First-principles data

We ran hybrid DFT (HSE06) on Mn2ReCdGe2 (Cccm) and found that its net spin moment is 1.25 μB/atom.
When a neutral vacant silicon site (10-fold site) in ordered Hf0.5Ti0.5V4Si3 (#5) (32 atoms/cell) is calculated with HISS, the density of states N(E) averaged over approximately EF ± 0.4 eV is 0.481 states/eV per atom.
When an antimony-on-phosphorus substitution (next to 4 Al) in GaAl2P3 (#186) (1-in-18 replacement) is calculated with hybrid DFT (HSE06), the theoretical maximum bandgap in the neighbourhood of the Fermi energy is 2.035 eV and the theoretical gap between the highest occupied and lowest unoccupied levels is 2.035 eV.
When ordered Si0.5Ge0.5C (#31) is calculated with WC (remark: doubtful: it includes the strain energy of another functional's geometry), the SiC–GeC mixing energy (P42/mnm endmembers as reference) is 17.07 meV atom⁻¹.
When a 2D sheet of Ta2W3S10 (#8) (1L) is calculated with vdW-DF-C09, the electron work function is 5.96 eV.
We ran optB88-vdW on the (100) surface of Pt2AgGa2 (P4/mbm) (3.7 Å film) and found that its electron work function is 5.04 eV.
We ran hybrid DFT (HSE06) on the Cs2GeI4 (100) surface (#139) (8.7 Å thick film) and found that its theoretical minimum vertical band gap is 1.562 eV.
When the PdGa (001) surface (#198) (12.2 Å thick film) is calculated with hybrid DFT (HSE06), the electron work function is 4.45 eV.
When the Pt5NiCu4 (110) surface (#123) (3.8 Å thick film) is calculated with hybrid DFT (HSE06), the density of states N(E) averaged over approximately EF ± 0.2 eV is 0.387 states/eV per atom, the spin polarization around the Fermi energy is -28.62 % and the largest on-site spin moment is 1.474 μB.
When ordered PbSnSe0.5Te0.25S1.25 (#71) is calculated with PET-OMAD-S (machine-learned potential), the G_VRH is 24.13 GPa, the Young's modulus (Voigt–Reuss–Hill average) is 62.74 GPa, the highest Γ-point phonon frequency of the simulation cell is 215.8 cm^-1, the νH is 0.300, the longitudinal sound velocity vl (polycrystalline) is 3.504 km s⁻¹ and the speed of sound (shear waves, polycrystal) is 1.874 km s⁻¹.
When a neutral vacant selenium site (site 2 of 6) in RaGa2SiSe6 (#1) (30 atoms per supercell, pure elements as reference) is calculated with DFT (PBEsol), the E_f is 2.08 eV.
We ran r2SCAN+rVV10 on SnSi (P21) and found that its median optical transition energy is 2.421 eV.